First-principles data

a-In–Ga–Zn–O with cation ratio In:Ga:Zn = 4:1:1, Zn atom (bonded to 4 O; 3.98 Å from the defect) at an O vacancy with one H 2.9 Å away (charge -1; as H on metal; the missing O was bonded to 3 In and 1 Zn; the metals nearest to the vacant site are In at 1.9 Å, In at 2.1 Å, Zn at 2.2 Å, In at 2.2 Å and In at 3.6 Å)
functional: r2SCAN meta-GGA
remark: not checked against measurements; a learned potential made the glass; it may ionize in a larger cell; metals trap two of the electrons, and in HSE06 such forms are almost never as stable as charge +1; without the cell's charged background, about 0.2 eV higher per unit of positive charge; with the core hole its sign may differ
initial-state Zn 1s core-level shift (CLS) from the mean Zn binding energy in the defect-free film: -0.10 eV
ΔEB(Zn 1s, initial state) with respect to the same site in the defect-free cell: -0.04 eV

T-phase (P4mm) PbZr0.5Ti0.5O3 (001) layer between two grounded Ni (001) contacts, 17 cation layers thick, (Zr,Ti)O2-terminated, ordered alloy, fcc Ni electrodes strained to the film, abrupt single-domain model
functional: RPBE on r2SCAN+rVV10 geometries
remark: the same calculation in HSE06 missed its lab check; carriers spilled into the film in r2SCAN+rVV10, so barriers and fields reflect a pinned band edge, not the interface
conduction-band offset from the electrode Fermi level (P away from the interface): 1.28 eV
EC − EF at the interface that the polarisation points towards: -0.20 eV
Schottky barrier for holes ΦBp (P away from the contact): 1.24 eV
hole barrier height for polarization directed toward the interface: 2.72 eV

clean Co(0001), reaction F* + SiF3* → SiF4 (ligand's removal by a reducing agent's fragment; following SiF4 → SiF3* + F*; the grafted Si is bonded to one Co of the surface), surface cell area 0.84 nm²
functional: rev-vdW-DF2//r2SCAN+rVV10
remark: not checked against measurements
reaction energy including product desorption: -0.05 eV
surface reaction energy excluding product desorption: 0.54 eV

wurtzite GaN (P63mc), Cd on Ga's site next to Mn on Ga's site, charge +1, spin 1, about Cs symmetry, nucleus: Ga with 4 N at 1.88 to 2.05 Å, 3.26 Å from the atom with the most spin, mean of 2 alike
functional: HSE06 hybrid DFT
remark: the isotropic part lacks core polarization
gallium-69 hyperfine parameter along the principal axis of weakest coupling: 23.2 MHz
intermediate-magnitude principal value of the ⁶⁹Ga hyperfine tensor: 23.4 MHz
largest-magnitude principal value of the ⁶⁹Ga hyperfine tensor: 28.0 MHz

magnesium fluoride (P42/mnm), rutile-type, pulled along [100] with all other stress components at zero
functional: r2SCAN meta-GGA
shortest Mg–F bond length at peak stress among bonds present in the unstrained crystal: 1.97 Å
d_max(Mg–F) at peak stress over pairs that are neighbors at zero strain: 2.29 Å

F-covered anatase TiO2(101) surface with 5.2 nm⁻² terminal and 5.2 nm⁻² bridging F, surface Ti atom (bonded to 2 F and 4 O, and to O of the adsorbate; 1.5 Å below the adsorbate-free surface's top heavy atom) beside intact adsorbed HCOOH, surface coverage 0.86 nm⁻²
functional: r2SCAN on r2SCAN+rVV10 geometries
initial-state Bader charge of Ti (no core hole): 2.39 e
Bader charge on core-ionised Ti, counting the hole's positive charge: 2.19 e

the reaction cyclo[C(CH2O)CHCHCHCH]* + O* → cyclo[C(CHO)CHCHCHCH]* + OH* on Ir(100)
functional: harmonic transition-state theory on rev-vdW-DF2
remark: this method missed its lab check on barriers
log₁₀(k1/s⁻¹), forward step, per site with θ = 1 for each adsorbed reactant, T = 200 °C: 1.5
log₁₀(k1/s⁻¹), forward step, per site with θ = 1 for each adsorbed reactant, T = 300 °C: 3.5
log₁₀(k1/s⁻¹), forward step, per site with θ = 1 for each adsorbed reactant, T = 400 °C: 5.0
log10(k_rev/s⁻¹) at 300 °C, per site at unit coverages: 2.1

hafnia (Pca21), Ti substitutional on Hf, charge -1, spin 1/2, about C1 symmetry, nucleus: O with 1 Ti at 2.03 Å and 2 Hf at 2.10 Å, 2.03 Å from the atom with the most spin
functional: HSE06 hybrid DFT
remark: the electron may be partly the host's own
PAW-sphere p spin population of the atom: -0.002 electrons